[PET-OMAD-S (machine-learned potential)] BiBaO₃ [P1̄], Pb dopant on a Bi site (PbBi) (site 2 of 2), 1 out of 6: substitutional energy = 0.81 eV
[HSE] GaTi₃C [Pm3̄m], neutral native Ga interstitial (Gaᵢ), 40-atom simulation cell: electronic density of states near the Fermi level (within about 0.4 eV) = 0.483 states/eV per atom
[MACE-MPA-0 (machine-learned potential)] Sc6Sn2O [Fm-3m], (111) surface, 5.1 Å film: surface energy = 1.04 J m-2
[optB88-vdW] Bi₆Y₅La [C2/m], Te dopant on a Bi site (TeBi) (site 2 of 2), 1 out of 18 (remark: doubtful): electronic density of states near the Fermi level (within about 0.4 eV) = 0.192 states/eV per atom
[SOGGA] Ba2LaRuS3O3 [Fmm2]: net spin moment = 0.25 μB per atom
[GGA-PBEsol] AlNiCa, (010) film, around 8 Å in thickness, indices relative to the ordered structure's axes, outermost Ni exchanged for Pd: mean nearest-neighbor separation = 2.620 Å, thickness between the outermost atoms = 6.738 Å, nearest-neighbor distance between a substituted site and the rest of the film = 2.442 Å
[PBEsol+DMFT] BaRuO4F [C2/m], N substituting for O (site 3 of 3), 1 in 16: maximum long-time d-shell magnetic moment in the paramagnetic phase = 0.676 Bohr magnetons, largest instantaneous d-electron local moment = 1.738 Bohr magnetons
[r²SCAN] Mo₁₁W [Immm], neutral Mo-site vacancy (VMo) (site 1 of 5), 24-atom supercell, W-rich conditions: formation energy = 3.32 eV
[BEEF-vdW] SnRh₆Mo [P4/mmm]: electronic density of states near the Fermi level (within about 0.4 eV) = 0.748 states/eV per atom
[r²SCAN] In₆N₄PAs [P3m1], neutral As antisite on the In site (AsIn) (site 5 of 6), 36-atom simulation cell: average outward displacement of the defect's nearest neighbors = -0.034 Å, maximum change in position of a host atom = 0.255 Å
[GGA-PBEsol] In₈Cu₂Li₂As₃PS₈ [Pm]: average volume per atom = 23.4 Å³ per atom
[r²SCAN] IrPTe (100) surface [Pmn2₁], 9.6 Å thick layer: WF = 4.90 eV
[HSE] ordered Sn₀.₂₅Ge₀.₂₅Si₀.₅O₂ [P4̄], neutral O-site vacancy (VO) (next to 1 Si), 24-atom simulation cell: computed widest gap in the density of states around EF = 5.211 eV, computed highest occupied to lowest unoccupied eigenvalue gap = 5.211 eV
[HSE] Pt₃CaB [P3̄1m], neutral native Ca interstitial (Caᵢ), 30-atom simulation cell: electronic density of states near the Fermi level (within about 0.4 eV) = 0.260 states/eV per atom
[LDA] CuTiB [Cmcm], Ga dopant on a B site (GaB), 1 out of 10: electronic density of states near the Fermi level (within about 0.4 eV) = 0.345 states/eV per atom
[HSE] Ga₂Ti₂Y₂B [C2/m]: electronic density of states near the Fermi level (within about 0.4 eV) = 0.500 states/eV per atom